First-principles data

formula & case & method & remark & calculated doping-induced band gap change between the host-like band edges [eV] \\
\hline
bulk GaAs (F-43m) in which 3.12% of the arsenic sites are occupied by tin (impurity density 6.9×10²⁰ cm⁻³) & neutral dopants arranged periodically, fixed undoped r2SCAN cell, without spin-orbit interaction & TASK on r²SCAN geometries & the same calculation in HSE06 missed its lab check & -0.198 \\
cubic In$_{2}$O$_{3}$ (space group Ia-3) in which Re replaces 3.12% of the In atoms (9.5×10²⁰ cm⁻³) & charge-neutral periodic doping, site bonded to 6 oxygen atoms, cell fixed to the undoped r2SCAN lattice, dopant site symmetry -3, no spin-orbit interaction & LAK on r²SCAN geometries & the same calculation in HSE06 missed its lab check & 0.080 \\